DFT results

vdW-DF2 gives YSnSb$_{2}$ [P4/mmm] (remark: doubtful: the cell and its end members may not have kept one structure) an energy relative to the composition-weighted average of SnSb and YSb in their Fm$\bar{3}$m forms of 79.11 meV atom⁻¹. r2SCAN predicts that Y$_{3}$SnSb$_{4}$ [Pm$\bar{3}$m] (remark: doubtful: the cell and its end members may not have kept one structure) has an energy relative to the composition-weighted average of SnSb and YSb in their Fm$\bar{3}$m forms of 69.27 meV atom⁻¹.